First-principles data

| Formula | System | Method | Remark | Energy level above the valence band of silicon for a vertical change of charge state from -1 to 0 [eV] | Franck-Condon shift in the final state of the -1 → 0 charge transition [eV] | ΔQ = (Σ m_i ΔR_i²)^½ between charge states 0 and -1 [amu^½ Å] |
|---|---|---|---|---|---|---|
| H interstitial close to the Si(110)/SiO2 interface | 7.5 Å into the Si from interface 2, bonded to 2 Si at charge +1, bonded to 1 Si at charge -1 | hybrid DFT (HSE06) | one site in one model; a metastable level; this method missed its lab check; includes rebonding | 0.31 | 0.30 | 5.6 |